Computed values

[DFT (PBEsol)] Mg5Rh6Sn (Cmmm), (010) surface, 6.6 Å film: vacuum work function = 4.38 eV
[DFT (r2SCAN)] Sr-Au-Zn compound SrAu2Zn2 (I4/mmm), (100) slab, 8.4-Å-thick slab: vacuum work function = 3.64 eV